crystal & symmetry & theory & result \\
\hline
monoclinic Hf₂V₃P₂ & C2/m & r²SCAN & magnetic moment per atom 0.00 μB per atom \\
monoclinic ordered Sr₀.₅Ca₀.₅Bi₂ & Pm & r2SCAN+rVV10 & shortest Bi–Bi distance 3.14 Å; first-neighbor distance r(Ca–Bi) 3.36 Å; first-neighbor distance r(Sr–Bi) 3.41 Å \\